Calculated properties

r2SCAN meta-GGA run on BiSbIn6S12 [Pm, No. 6] finished: theoretical density = 4.858 g/cc, average nearest-neighbor distance = 2.529 Å, lattice constant a = 10.79 Å, lattice constant b = 3.885 Å, lattice parameter c = 12.63 Å, ∠(a, c) of the conventional cell = 114.9 degrees